HSE gives HgMgSSe3Zn2 (space group Cm) a volume of 24.6 Å3/atom. EAM (force field) gives Co4Fe4Pd3PtNi4 (space group C2/m) a Voigt–Reuss–Hill shear modulus of 53.75 GPa, a Hill-averaged Young's modulus of 145.0 GPa, a max. Γ phonon freq. (computed cell) of 284.2 cm^-1, a mixing energy relative to CoFePdNi and CoFePtNi in the P2/m structure of 7.390 meV per atom, a ν_VRH of 0.348 and a polycrystalline longitudinal sound velocity of 4.730 km s⁻¹. GGA-PBEsol predicts that Ir substituting for Si (site 3 of 3) in open-framework Si (Si24) (space group Cmcm) (1 in 60) (remark: doubtful) has a net spin magnetic moment per cell of 0.263 μ_B and a largest local spin magnetic moment μ_spin of 0.030 μ_B. AM05 predicts that K on the La site (next to 4 Cu, 10 Ge and 1 Pt) in CuGe4La2Pt (space group C2) (1 out of 8) (remark: doubtful: it includes the strain energy of another functional's geometry) has a ΔE_sub of 2.73 eV. GGA-PBEsol gives BCo6Ge2 (space group P-62m) a volumetric mass density of 9.069 g/cm^3, a mean nearest-neighbour distance of 2.228 Å, a unit-cell parameter a of 6.313 Å, a c-axis lattice parameter of 2.704 Å and an average distance d_avg from Ge to the 11 nearest atoms of 2.464 Å. GGA-PBEsol predicts that Cu3Au-type Ag3Au has a D(E) averaged from about 0.4 eV below to about 0.4 eV above E_F of 0.266 states/eV per atom. HSE predicts that a (010)-oriented surface of Al6Co5Fe (space group Cmmm) (18.0 Å thin film) has a calculated band-gap energy of 0.00 eV. r²SCAN predicts that AlAuTa2 (space group I4/mmm) has a volume of 16.8 Å3/atom.